Calculated properties

TiRhCu [Cmcm] by PBEsol -> formation energy -0.5 eV per atom
barium carbonate [R32] by HSE06 -> lattice constant a 5.379 Å, lattice constant c 10.20 Å, density 3.846 g/cm³, mean distance to the nearest neighbour 1.569 Å [lab value: BaCO3 (witherite, Pnma): density = 4.3 g/cm³]
Ga3Se2S [P3m1] by LDA -> mean electron effective mass 0.14 electron masses
ZrIr₂Si₃ [I4/mmm] by PBEsol -> formation energy -0.8 eV per atom
NbW2S4Se2 [P-3m1] by r2SCAN+rVV10 -> density of states within about 0.2 eV of the Fermi level 0.431 states/eV per atom
germanium diselenide [I4̄2d] by HSE06 -> mean electron effective mass 0.67 electron masses
CoNi₃Si₄ [Pmc2₁], ε_biax = -4.5% in the (001) plane, all other strains zero by SevenNet-l3i5 (machine-learned potential) -> energy relative to the unstrained cell 66.71 meV/atom, mean in-plane stress, positive in tension -22.87 GPa
Na₂Li₂MgZnTe₄ [Cm] by PBE0 -> theoretical smallest direct gap 2.683 eV
ZrPd₂Al [P6₃/mmc] by PBEsol -> theoretical band gap 0.0 eV [lab value: ZrPd2Al (Heusler, Fm-3m): band gap = 0 eV (a metal, no gap)]
La₄GePTe₂ [Cmmm] by r2SCAN -> density 5.955 g/cm³, mean distance to the nearest neighbour 3.157 Å
ScCuF₆ [R3̄m] by MS-PBEl (remark: doubtful) -> hole mass (harmonic mean over directions) 1.388 m_e
Ge2N2O [Cmc21], +1% uniaxial strain along [010] by PBE0@PBE -> theoretical smallest direct gap 5.136 eV